DFT results

Within DFT-r2SCAN, Ag₂GeS₃ (space group Cmc2₁) ((100)-plane biaxial strain: +1.6%) is found to have a hole effective mass (harmonic mean over directions) of 1.369 m_0, an elastic strain energy of 2.562 meV atom⁻¹ and an avg. in-plane stress (+ = tension) of 1.205 GPa.
C₂H₆Cl₅SeTa (space group Cmc2₁) (ε_biax = +2% in the (001) plane, all other strains zero) was studied in r²SCAN+D3(BJ), where its hole effective mass (harmonic mean over directions) equals 4.724 m_0, its elastic strain energy equals 0.927 meV atom⁻¹ and its avg. in-plane stress (+ = tension) equals 0.393 GPa.
Within DFT-PBEsol, a two-dimensional structure of ordered SnS₀.₅Se₀.₅ (under an in-plane biaxial strain of +1.5%) is found to have a hole effective mass (harmonic mean over directions) of 0.180 m_0, an elastic strain energy of 3.546 meV atom⁻¹ and an avg. in-plane σ_2D (tension > 0) of 0.853 N/m.
Within DFT-r2SCAN, ScGeNO₂ (space group Imma) is found to have a hole effective mass (harmonic mean over directions) of 0.722 m_0 and a median optical excitation energy of 6.697 eV.
Within DFT-r2SCAN, HgCd₄SSe₄ (space group R3m) (with the lattice vectors of HgZn₄SSe₄) is found to have a hole effective mass (harmonic mean over directions) of 0.228 m_0.
C₅H₄N₂O₃Se₂ (space group P1̄) (with the lattice vectors of C₅H₄N₂O₃S₂) was studied in rVV10 (remark: doubtful), where its hole effective mass (harmonic mean over directions) equals 2.210 m_0.
Within LAK, Li2Ti7Nb6O30 (space group P3) (-4.5% uniaxial strain along [1-100]) (remark: doubtful) is found to have a hole effective mass (harmonic mean over directions) of 2.683 m_0.
Within DFT-PBEsol, CsRb₂CdF₅ (space group Immm) ((100)-plane biaxial strain: -2.25%) (remark: doubtful) is found to have a hole effective mass (harmonic mean over directions) of 1.912 m_0.